Simulation summary

Formula; Space group; Method; Formation energy per atom [eV/atom]
BaRhTeO6; P312; optPBE-vdW; -1.64
Sc3IrRhSn; I4/mmm; GAM; -0.69
ordered Cd0.5Zn0.5Te; Pna21; DFT-r2SCAN; -0.56
Ba2Fe2OSe2Cl2; I4/mmm; DFT-HSE06; -1.80